DFT (r2SCAN) gives an N vacancy with added 2 H near the interface of Si3N4 on the polar faces of Al0.25Ga0.75N (1.2 Å into the amorphous Si3N4 from interface 1, the metal face, (0001), of Al0.25Ga0.75N against Si3N4) (remark: one site in one model; shallow levels aren't counted; the defect moves or rebonds away from this site) a stable charge state at the VBM of Al0.25Ga0.75N of 3 e and a q(EF = E_CBM), Al0.25Ga0.75N of -1 e.

TASK predicts that an H interstitial near the Al2O3/Al0.25Ga0.75N(0001) interface (5.0 Å into the Al0.25Ga0.75N from interface 2, the N face, (000-1), of Al0.25Ga0.75N against Al2O3, bonded to 1 N at charge +1, bonded to 2 Al + 1 Ga at charge -1) (remark: one site in one model; shallow levels aren't counted) has a stable charge state at the VBM of Al0.25Ga0.75N of 1 e and a q(EF = E_CBM), Al0.25Ga0.75N of -1 e.